Calculations on Y3NbAl8 (R3m) with r2SCAN yield an interband part of Im ε(ω) at a photon energy of 3 eV of 19 and an interband part of Im ε(ω) at a photon energy of 5 eV of 10.

Calculations on Pt2Zn11 (I-43m) with r2SCAN yield an interband part of Im ε(ω) at a photon energy of 3 eV of 19 and an interband part of Im ε(ω) at a photon energy of 5 eV of 6.2.

Calculations on Na2CaZnBi2 (Pmc2_1) with r²SCAN+rVV10 yield an interband part of Im ε(ω) at a photon energy of 0.5 eV of 2.6, an interband part of Im ε(ω) at a photon energy of 0.75 eV of 2.7, an interband part of Im ε(ω) at a photon energy of 1 eV of 2.9, an interband part of Im ε(ω) at a photon energy of 1.25 eV of 3.6, an interband part of Im ε(ω) at a photon energy of 1.5 eV of 4.7 and an interband part of Im ε(ω) at a photon energy of 2 eV of 12.

Calculations on Sr2Au3InGe4 (P-4m2) with r2SCAN yield an interband part of Im ε(ω) at a photon energy of 0.5 eV of 73, an interband part of Im ε(ω) at a photon energy of 0.75 eV of 41, an interband part of Im ε(ω) at a photon energy of 1 eV of 20, an interband part of Im ε(ω) at a photon energy of 1.25 eV of 15, an interband part of Im ε(ω) at a photon energy of 1.5 eV of 14 and an interband part of Im ε(ω) at a photon energy of 2 eV of 18.

With r2SCAN, we obtain for Sc5HfN4 (C2/m) an interband part of Im ε(ω) at a photon energy of 0.5 eV of 49, an interband part of Im ε(ω) at a photon energy of 0.75 eV of 32, an interband part of Im ε(ω) at a photon energy of 1 eV of 22, an interband part of Im ε(ω) at a photon energy of 1.25 eV of 16, an interband part of Im ε(ω) at a photon energy of 1.5 eV of 14 and an interband part of Im ε(ω) at a photon energy of 2 eV of 11.

With r2SCAN, we obtain for ZrPd2Pt5 (I4/mmm) an interband part of Im ε(ω) at a photon energy of 0.5 eV of 73, an interband part of Im ε(ω) at a photon energy of 0.75 eV of 71, an interband part of Im ε(ω) at a photon energy of 1 eV of 57, an interband part of Im ε(ω) at a photon energy of 1.25 eV of 57, an interband part of Im ε(ω) at a photon energy of 1.5 eV of 43 and an interband part of Im ε(ω) at a photon energy of 2 eV of 30.

Calculations on TaCoGa5 (P4/mmm) with r2SCAN yield an interband part of Im ε(ω) at a photon energy of 3 eV of 14 and an interband part of Im ε(ω) at a photon energy of 5 eV of 14.

Calculations on Sc3RuPd2Ge3 (Amm2) with r2SCAN yield an interband part of Im ε(ω) at a photon energy of 0.5 eV of 50, an interband part of Im ε(ω) at a photon energy of 0.75 eV of 28, an interband part of Im ε(ω) at a photon energy of 1 eV of 23, an interband part of Im ε(ω) at a photon energy of 1.25 eV of 16, an interband part of Im ε(ω) at a photon energy of 1.5 eV of 15 and an interband part of Im ε(ω) at a photon energy of 2 eV of 18.

With r2SCAN, we obtain for Pt2PdIn (P4/mmm) an interband part of Im ε(ω) at a photon energy of 3 eV of 13 and an interband part of Im ε(ω) at a photon energy of 5 eV of 7.1.

With r2SCAN, we obtain for YSc3Ga4 (P4/mmm) an interband part of Im ε(ω) at a photon energy of 0.5 eV of 10, an interband part of Im ε(ω) at a photon energy of 0.75 eV of 15, an interband part of Im ε(ω) at a photon energy of 1 eV of 27, an interband part of Im ε(ω) at a photon energy of 1.25 eV of 44, an interband part of Im ε(ω) at a photon energy of 1.5 eV of 36 and an interband part of Im ε(ω) at a photon energy of 2 eV of 26.

Calculations on Ca3Ni2Zn2P4 (P-3m1) with r2SCAN yield an interband part of Im ε(ω) at a photon energy of 3 eV of 8.2 and an interband part of Im ε(ω) at a photon energy of 5 eV of 9.2.

With r2SCAN, we obtain for CeIr2B2C (I4/mmm) an interband part of Im ε(ω) at a photon energy of 0.5 eV of 66, an interband part of Im ε(ω) at a photon energy of 0.75 eV of 44, an interband part of Im ε(ω) at a photon energy of 1 eV of 36, an interband part of Im ε(ω) at a photon energy of 1.25 eV of 34, an interband part of Im ε(ω) at a photon energy of 1.5 eV of 31 and an interband part of Im ε(ω) at a photon energy of 2 eV of 22.